DFT results

C10H15ClCuN2O2S (P-1) was studied in r2SCAN+rVV10 shifted to the HSE06 gap, where its direct absorption edge (α = 1 μm⁻¹) equals 3.25 eV, its calculated optical absorption onset relative to Eg equals 0.04 eV, its direct absorption edge (α = 10 μm⁻¹) equals 4.50 eV, its α at 589 nm (direct transitions only) equals 0.00 per μm and its ideal PCE at 0.5 μm absorber thickness (direct transitions only) equals 0.3 %. Ag3 F7 Mn1 (Cm) was studied in r2SCAN+U, where its VB1–VB2 splitting in the spin channel of the VBM equals 0.11 eV. Within r²SCAN, Ba1 H9 Re1 (Cmcm) is found to have a calculated minimum direct band gap with spin-orbit coupling of 4.18 eV. Mn1 Ni4 Pt1 (Cmmm) was studied in r²SCAN, where its DOS at the Fermi level (SOC included) equals 0.67 per eV per atom and its cohesive energy with SOC equals 4.65 eV/atom. Within r²SCAN, Ag2 Au4 Ca1 Ga1 (R-3m) is found to have a worst-axis ρ0λ of 20.3 ×10⁻¹⁶ Ω m². MAX-phase Cr2GaN was studied in r²SCAN, where its Cr 3d orbital occupancy per atom equals 4.8, its barycentre of the filled part of the Cr 3d band referenced to the Fermi energy equals -2.79 eV, its Ga 4s orbital occupancy per atom equals 1.1, its barycentre of the filled part of the Ga 4s band referenced to the Fermi energy equals -7.08 eV, its Ga 4p orbital occupancy per atom equals 2.3 and its barycentre of the filled part of the Ga 4p band referenced to the Fermi energy equals -3.97 eV. Within r²SCAN, Nb5 Ru4 V1 (C2/m) is found to have an elastic tensor component C46 of 10.0 GPa. Within r²SCAN, Ag3 Ga4 In1 Sr2 (P-4m2) is found to have a shear modulus of 25.1 GPa, a Young's modulus of 66.0 GPa, a Poisson's ratio of 0.32, a density ρ of 6.63 g/cm3, a bulk modulus under hydrostatic loading of 59.6 GPa and an AU of 0.35. Au4 La1 (I4/mmm) was studied in r²SCAN, where its average Bader charge of La equals 1.77 e and its average Bader charge of Au equals -0.44 e. Within r²SCAN, MnP-type RhGe is found to have an incompressibility of 169 GPa. C3 Fe2 Sc2 (C2/m) was studied in r²SCAN, where its DOS at EF equals 0.24 per eV per atom. Hf7SiO16 (P1) was studied in r²SCAN, where its shear modulus equals 72.7 GPa, its Young's modulus equals 191 GPa, its Poisson's ratio equals 0.32, its density ρ equals 9.46 g/cm3, its bulk modulus under hydrostatic loading equals 167 GPa and its AU equals 1.2. Ge1 O8 Zr3 (I-42m) was studied in r²SCAN, where its shear modulus equals 64.1 GPa, its Young's modulus equals 175 GPa, its Poisson's ratio equals 0.37, its density ρ equals 5.97 g/cm3, its bulk modulus under hydrostatic loading equals 216 GPa and its AU equals 2.7. Al1 In2 Zr1 (I-4m2) was studied in r²SCAN, where its E_form equals -0.33 eV/atom. B4 Cd3 O12 Pb3 (P6_3/m) was studied in r²SCAN, where its lead electric field gradient (Vzz) equals -22.6 ×10²¹ V/m², its asymmetry parameter of the electric field gradient at Pb equals 0.39, its cadmium electric field gradient (Vzz) equals 12.6 ×10²¹ V/m² and its asymmetry parameter of the electric field gradient at Cd equals 0.50. Br2 Cl4 Ti1 Tl2 (C2/m) was studied in r2SCAN+rVV10, where its energy separation ΔE to the next valence band equals 0.01 eV.